First-principles data

Ti3RuCoCu [I4/mmm], I4/mmm order with 100% unlike pairs
functional: rev-vdW-DF2
remark: doubtful: it includes the strain energy of another functional's geometry
total energy with respect to the P4mm-ordered phase: 10.39 meV atom⁻¹

monoclinic Bi2Na2O2SSe [Cm, #8]
functional: M06-SX
remark: doubtful: it includes the strain energy of another functional's geometry
total energy with respect to the P4mm-ordered phase: -0.637 meV atom⁻¹

orthorhombic Ag2Tl2SeS [Pmma, #51]
functional: DFT (r2SCAN)
total energy with respect to the P4mm-ordered phase: 2.277 meV atom⁻¹

orthorhombic GaAlRe2Si2 [Pmma, #51]
functional: hybrid DFT (HSE06)
total energy with respect to the P4mm-ordered phase: 5.418 meV atom⁻¹